{"compound": "HfGa8C7", "space_group": "R-3m", "method": "HSE", "heat of formation [eV atom⁻¹]": 0.29}
{"compound": "AcI3", "space_group": "P63/mmc", "method": "r²SCAN+rVV10", "heat of formation [eV atom⁻¹]": -1.67}
{"compound": "Ni5Pt6", "space_group": "P1", "method": "r²SCAN", "heat of formation [eV atom⁻¹]": -0.08}
{"compound": "ScAlCO", "space_group": "P63mc", "method": "r²SCAN+rVV10", "heat of formation [eV atom⁻¹]": -1.96}
{"compound": "KPrSe2", "space_group": "R-3m", "method": "r²SCAN+rVV10", "heat of formation [eV atom⁻¹]": -2.03}
{"compound": "SrCu2Ga3", "space_group": "Cmcm", "method": "r²SCAN+rVV10", "heat of formation [eV atom⁻¹]": -0.38}
{"compound": "LaTaON2", "space_group": "Fmmm", "method": "HSE", "heat of formation [eV atom⁻¹]": -2.04}
{"compound": "CaRhCu", "space_group": "Imma", "method": "r²SCAN+rVV10", "heat of formation [eV atom⁻¹]": -0.33}
{"compound": "Ba8Sr2Au3WO16", "space_group": "P-4m2", "method": "r²SCAN", "heat of formation [eV atom⁻¹]": -2.23}
{"compound": "SrMg6Si2", "space_group": "C2/m", "method": "r²SCAN", "heat of formation [eV atom⁻¹]": -0.13}
{"compound": "LaCu2Ga2", "space_group": "P4/nmm", "method": "r²SCAN+rVV10", "heat of formation [eV atom⁻¹]": -0.48}
{"compound": "CdAlAsSe", "space_group": "R3m", "method": "r²SCAN", "heat of formation [eV atom⁻¹]": -0.68}
{"compound": "YFe2GaC", "space_group": "Cmcm", "method": "GGA-PBEsol", "heat of formation [eV atom⁻¹]": -0.35}
{"compound": "CoPd3", "space_group": "Pnma", "method": "r²SCAN", "heat of formation [eV atom⁻¹]": 0.02}
{"compound": "Hf2TiN", "space_group": "R-3m", "method": "r²SCAN", "heat of formation [eV atom⁻¹]": -0.95}
{"compound": "BaMn3O6", "space_group": "C2/m", "method": "r²SCAN", "heat of formation [eV atom⁻¹]": -2.30}